Simulation summary

## Ba3Cu6Ga5 (Immm)
DFT-r2SCAN results
absorption of a small sphere in water (400 to 700 nm): 23 μm²/μm³
absorption of a small sphere in water (700 to 1350 nm): 5.3 μm²/μm³

## Zn8IrNi2 (#12)
DFT-r2SCAN results
absorption of a small sphere in water (400 to 700 nm): 16 μm²/μm³
absorption of a small sphere in water (700 to 1350 nm): 5.1 μm²/μm³

## RhRu2Y4 (#166)
DFT-r2SCAN results
absorption of a small sphere in water (400 to 700 nm): 19 μm²/μm³
absorption of a small sphere in water (700 to 1350 nm): 5.0 μm²/μm³

## BaPd2AuP (P4/nmm)
DFT-r2SCAN results
absorption of a small sphere in water (400 to 700 nm): 18 μm²/μm³
absorption of a small sphere in water (700 to 1350 nm): 6.9 μm²/μm³

## Ni2ScLaSi4 (#38)
DFT-r2SCAN results
absorption of a small sphere in water (400 to 700 nm): 15 μm²/μm³
absorption of a small sphere in water (700 to 1350 nm): 6.8 μm²/μm³

## In2NbTi3 (#164)
DFT-r2SCAN results
absorption of a small sphere in water (400 to 700 nm): 14 μm²/μm³
absorption of a small sphere in water (700 to 1350 nm): 4.1 μm²/μm³

## SbTe2 (#164)
r2SCAN+rVV10 results
absorption of a small sphere in water (400 to 700 nm): 6.9 μm²/μm³
absorption of a small sphere in water (700 to 1350 nm): 9.1 μm²/μm³

## Zn2NiLa (#160)
DFT-r2SCAN results
absorption of a small sphere in water (400 to 700 nm): 21 μm²/μm³
absorption of a small sphere in water (700 to 1350 nm): 4.6 μm²/μm³

## ScMgRuCu (F-43m)
DFT-r2SCAN results
absorption of a small sphere in water (400 to 700 nm): 20 μm²/μm³
absorption of a small sphere in water (700 to 1350 nm): 4.8 μm²/μm³

## GaIrNb14 (#65)
DFT-r2SCAN results
absorption of a small sphere in water (400 to 700 nm): 12 μm²/μm³
absorption of a small sphere in water (700 to 1350 nm): 3.3 μm²/μm³

## Zn16PtY2 (#160)
DFT-r2SCAN results
absorption of a small sphere in water (400 to 700 nm): 13 μm²/μm³
absorption of a small sphere in water (700 to 1350 nm): 4.4 μm²/μm³

## Sn2NiSc (#63)
DFT-r2SCAN results
absorption of a small sphere in water (400 to 700 nm): 13 μm²/μm³
absorption of a small sphere in water (700 to 1350 nm): 4.8 μm²/μm³

## L12 In3Tm
DFT-r2SCAN results
absorption of a small sphere in water (400 to 700 nm): 12 μm²/μm³
absorption of a small sphere in water (700 to 1350 nm): 3.4 μm²/μm³

## Y4Bi2AsP (P2/m)
r2SCAN+rVV10 results
absorption of a small sphere in water (400 to 700 nm): 10 μm²/μm³
absorption of a small sphere in water (700 to 1350 nm): 6.1 μm²/μm³

## PtCaBa3 (#221)
DFT-r2SCAN results
absorption of a small sphere in water (400 to 700 nm): 42 μm²/μm³
absorption of a small sphere in water (700 to 1350 nm): 7.8 μm²/μm³

## AgPd4Sc3 (#166)
DFT-r2SCAN results
absorption of a small sphere in water (400 to 700 nm): 24 μm²/μm³
absorption of a small sphere in water (700 to 1350 nm): 7.2 μm²/μm³

## RhCoTe6 (#148)
DFT-r2SCAN results
absorption of a small sphere in water (400 to 700 nm): 11 μm²/μm³
absorption of a small sphere in water (700 to 1350 nm): 3.6 μm²/μm³

## ScTaC (Pmmn)
DFT-r2SCAN results
absorption of a small sphere in water (400 to 700 nm): 20 μm²/μm³
absorption of a small sphere in water (700 to 1350 nm): 5.7 μm²/μm³

## YPt4CuAl2 (R-3m)
DFT-r2SCAN results
absorption of a small sphere in water (400 to 700 nm): 20 μm²/μm³
absorption of a small sphere in water (700 to 1350 nm): 4.0 μm²/μm³

## Cu2Mg3Y2 (#12)
DFT-r2SCAN results
absorption of a small sphere in water (400 to 700 nm): 26 μm²/μm³
absorption of a small sphere in water (700 to 1350 nm): 4.9 μm²/μm³

## Sc2RhCu (Pmma)
DFT-r2SCAN results
absorption of a small sphere in water (400 to 700 nm): 25 μm²/μm³
absorption of a small sphere in water (700 to 1350 nm): 5.6 μm²/μm³

## Co2CrGe (Fm-3m)
DFT-r2SCAN results
absorption of a small sphere in water (400 to 700 nm): 6.9 μm²/μm³
absorption of a small sphere in water (700 to 1350 nm): 4.3 μm²/μm³

## CuPd2MgH (#123)
DFT-r2SCAN results
absorption of a small sphere in water (400 to 700 nm): 19 μm²/μm³
absorption of a small sphere in water (700 to 1350 nm): 3.3 μm²/μm³

## HfNbB4 (P6/mmm)
DFT-r2SCAN results
absorption of a small sphere in water (400 to 700 nm): 18 μm²/μm³
absorption of a small sphere in water (700 to 1350 nm): 4.8 μm²/μm³

## Pt2La (#191)
DFT-r2SCAN results
absorption of a small sphere in water (400 to 700 nm): 8.3 μm²/μm³
absorption of a small sphere in water (700 to 1350 nm): 3.8 μm²/μm³

## AlMoNbTi (#216)
DFT-r2SCAN results
absorption of a small sphere in water (400 to 700 nm): 9.8 μm²/μm³
absorption of a small sphere in water (700 to 1350 nm): 3.8 μm²/μm³

## Rh2RuY3 (#65)
DFT-r2SCAN results
absorption of a small sphere in water (400 to 700 nm): 22 μm²/μm³
absorption of a small sphere in water (700 to 1350 nm): 6.3 μm²/μm³

## PdRh (#156)
DFT-r2SCAN results
absorption of a small sphere in water (400 to 700 nm): 8.5 μm²/μm³
absorption of a small sphere in water (700 to 1350 nm): 1.8 μm²/μm³

## SnIr2Zr2 (#127)
DFT-r2SCAN results
absorption of a small sphere in water (400 to 700 nm): 11 μm²/μm³
absorption of a small sphere in water (700 to 1350 nm): 4.4 μm²/μm³

## Zn3Mg2Ba (#63)
DFT-r2SCAN results
absorption of a small sphere in water (400 to 700 nm): 15 μm²/μm³
absorption of a small sphere in water (700 to 1350 nm): 4.2 μm²/μm³

## ReBiO4 (#63)
DFT-r2SCAN results
absorption of a small sphere in water (400 to 700 nm): 23 μm²/μm³
absorption of a small sphere in water (700 to 1350 nm): 16 μm²/μm³

## Ir3Mn (#221)
DFT-r2SCAN results
absorption of a small sphere in water (400 to 700 nm): 8.1 μm²/μm³
absorption of a small sphere in water (700 to 1350 nm): 2.5 μm²/μm³